Simulation summary

Within HSE06 on r2SCAN geometries, an In atom (neighbours O at 2.09, 2.11, 2.16, 2.17 and 2.58 Å; nearest metal In at 2.90 Å; 3.7 Å from the defect) at an O vacancy holding one H (charge 0; as H on metal; the missing O was bonded to 2 In and 2 Ga; nearest metals Ga at 2.0 Å, In at 2.3 Å, Ga at 2.4 Å, In at 2.4 Å and Ga at 3.4 Å) in amorphous In-Ga-O with In:Ga = 3:1 (remark: not checked against measurements; a learned potential made the glass; it may ionize in a larger cell; this method's Ga and In couplings were 30 to 70% too small in two measured radicals; the isotropic part lacks core polarization; this form is never the stable one in HSE06) is found to have a ¹¹⁵In Fermi contact hyperfine coupling of 1378 MHz, a smallest-magnitude principal value of the ¹¹⁵In hyperfine tensor of 1320 MHz, a ¹¹⁵In hyperfine coupling tensor principal component (intermediate in magnitude) of 1323 MHz and a ¹¹⁵In hyperfine coupling tensor principal component (largest in magnitude) of 1491 MHz.